| Compound | Case | Functional | Remark | Result |
|---|---|---|---|---|
| initially bare Ge(100), with buckled dimers (p(2×2)), after adsorbing 4.7 Br per nm² | reaction 1/2 Br2(g) → Br(surface), 1.28 nm² cell | r2SCAN+rVV10 | this method missed its lab check on metals | mean reaction energy (from zero up to this coverage) -1.96 eV; mean reaction energy (from 3.1 per nm² up to this coverage) -1.85 eV |
| bare α-Al2O3(0001) slab | ordered monolayer of the amine C8H19N (R-NH2 → RNH2*, R = octyl), 2.56 molecules per nm², 1 per cell | r2SCAN+rVV10 on rev-vdW-DF2 geometries | this kind of calculation missed its lab check; such changes were mostly too negative | change in work function on coating (the step in the vacuum level, with no band bending) -1.81 eV |